HSE06 predicts that a Sb dopant on a Se site in ordered Mg0.5Zn0.5Se (P-4m2) (ordered phase of the alloy) has a distance from the Sb atom to its nearest neighbour, Se (charge +3) of 2.59 Å, a displacement of the Sb atom from the lattice site (charge +3) of 1.71 Å, a distance from the Sb atom to its nearest neighbour, Se (charge +2) of 2.64 Å, a displacement of the Sb atom from the lattice site (charge +2) of 0.94 Å, a distance from the Sb atom to its nearest neighbour, Zn (charge +1) of 2.62 Å and a displacement of the Sb atom from the lattice site (charge +1) of 0.60 Å.